Calculated properties

[vdW-DF-C09] LaPd4Al3 in R-3m: density of states within about 0.2 eV of the Fermi level = 0.516 states/eV per atom
[MS0] HfNi4S4 in I-42m, +1% (110) biaxial strain: density of states within about 0.2 eV of the Fermi level = 0.864 states/eV per atom
[TM] CoMn7 in Fm-3m (remark: not the ground state; doubtful): density of states within about 0.2 eV of the Fermi level = 1.391 states/eV per atom
[HSE] PrIrSi in P4/nmm: density of states within about 0.2 eV of the Fermi level = 0.424 states/eV per atom, spin polarisation near the Fermi level = 69.54 %, largest spin moment on one atom = 2.062 μB
[r²SCAN] MgCo2BiO6 in R3, -3% (0001) biaxial strain: density of states within about 0.2 eV of the Fermi level = 0.373 states/eV per atom, energy relative to the unstrained cell = 22.06 meV/atom, mean in-plane stress, positive in tension = -11.68 GPa
[GGA-PBEsol] V5Si in Cmmm: density of states within about 0.2 eV of the Fermi level = 0.963 states/eV per atom
[GGA-PBEsol] BaSn in P63/mmc (remark: doubtful): density of states within about 0.2 eV of the Fermi level = 1.130 states/eV per atom, mean Fermi velocity = 3.745 10⁵ m/s
[HSE] SrCd2Au2Al2 in R-3m: density of states within about 0.2 eV of the Fermi level = 0.317 states/eV per atom
[DFT-LDA] Mg3Pd4Ga2 in P-3m1: density of states within about 0.2 eV of the Fermi level = 0.371 states/eV per atom
[HSE] Pd3Cu2In2 in R-3m, -0.5% (0001) biaxial strain: density of states within about 0.2 eV of the Fermi level = 0.283 states/eV per atom, energy relative to the unstrained cell = 0.667 meV/atom, mean in-plane stress, positive in tension = -1.336 GPa
[mBEEF] Sc4RuPd2Zn in R-3m: density of states within about 0.2 eV of the Fermi level = 0.536 states/eV per atom
[GGA-PBEsol] Cr3W in Immm: density of states within about 0.2 eV of the Fermi level = 0.702 states/eV per atom, mean Fermi velocity = 4.747 10⁵ m/s